DFT results

| Crystal | Symmetry | Functional | Result |
|---|---|---|---|
| LuSc2N | R-3m | DFT-PBEsol | elastic constant C13 34.65 GPa; elastic constant C33 139.3 GPa; elastic constant C44 20.37 GPa; intraband plasma frequency ω_p (isotropic average) 2.558 eV; intraband plasma frequency ω_p (E ∥ ab) 2.549 eV; ω_p ∥ c 2.576 eV |
| YAlCO | R-3m | HSE12 | elastic constant C13 104.6 GPa; elastic constant C33 291.8 GPa; elastic constant C44 123.0 GPa; ν_H 0.218; longitudinal wave velocity of the polycrystalline aggregate 8.485 km s⁻¹; polycrystalline transverse sound velocity 5.095 km s⁻¹ |